First-principles data

tetragonal WPtNi (space group I4mm), (1 0 0) facet, 4.1 Å film by GGA-PBEsol → work function 4.80 eV
tetragonal YGeS (space group I4/mmm), (1 0 0) facet, 3.7 Å film by rev-vdW-DF2 → work function 4.70 eV
orthorhombic Co4Ni (space group Immm), (0 0 1) facet, 6.1 Å film by GGA-PBEsol → work function 4.59 eV
monoclinic Ba4SrAu (space group P21/m), (0 1 0) facet, 12.5 Å film by GGA-PBEsol → work function 2.38 eV
tetragonal MgScHfFe (space group P4mm), (1 1 0) facet, 8.6 Å film by GGA-PBEsol → work function 3.80 eV
YNiAl3 (space group Pnma), (010) surface, 8.0 Å film by rev-vdW-DF2 → work function 4.22 eV
LaPtPdGa2 (space group P4/nmm), (100) surface, 8.6 Å film by HSE06 → work function 3.89 eV
tetragonal Mg3PtAu2 (space group P4/mmm), (1 1 0) facet, 6.7 Å film by GGA-PBEsol → work function 4.16 eV